DFT results

Within r²SCAN, W substituting for Ti at the coincidence interface of C54 TiSi2(001) with Ta-terminated WC-type TaN(0001) (lowest-energy site, 1 solute per 1.38 nm², 7:19 surface-cell match, 4.2° rotation, TaN strained -1.2% and -1.8%, a < b < c setting) (remark: an idealized interface, with no sites tried inside the TaN; the host has moments that may be an artifact) is found to have a solute-to-nearest-Si distance for the W solute of 2.48 Å, a solute-to-nearest-Ta distance for the W solute of 2.70 Å, a solute-to-nearest-Ti distance for the W solute of 3.06 Å, a W solute charge from Bader analysis of -0.15 e and a Voronoi atomic volume of segregated W of 14.9 Å³.